Computed values

crystal & case & theory & remark & result \\
\hline
ruthenium (0001) bearing a complete H adlayer in the fcc positions & C atom (in C16H41HfN4, which has no bond to the surface; bonded to 2 H, N and C; C-N 1.50 Å, C-C 1.52 Å; one of 3 alike) of reacted Hf(NEt2)4 (turned into C16H41HfN4 (with H from the slab, with no bond to the surface)), coverage 0.63 per nm² & RPBE ΔSCF on r²SCAN+rVV10 geometries & not checked against measurements; other products may be lower; the hole is probably overscreened in this small cell & core-level C 1s binding-energy shift (relative to C bonded to 2 H, N and C in gaseous Hf(NEt2)4, a mean over 8 such atoms, after adding the adsorbate-free surface's work function) 1.22 eV \\
hydroxylated monoclinic ZrO$_{2}$($\bar{1}$11) surface (4.5 bridging OH/nm²) & C atom (bonded to 3 H and N; C-N 1.45 Å) of intact adsorbed Zr(NMe2)4, coverage 0.75 per nm² & r²SCAN ΔSCF on r²SCAN+rVV10 geometries & not checked against measurements; a bond of the surface opens & core-level C 1s binding-energy shift (relative to C bonded to 3 H and N in gaseous Zr(NMe2)4, a mean over 8 such atoms) -0.34 eV; initial-state part of the C 1s shift (relative to C bonded to 3 H and N in gaseous Zr(NMe2)4, a mean over 8 such atoms) 0.72 eV; final-state (screening) part of the C 1s shift (relative to C bonded to 3 H and N in gaseous Zr(NMe2)4, a mean over 8 such atoms) -1.06 eV \\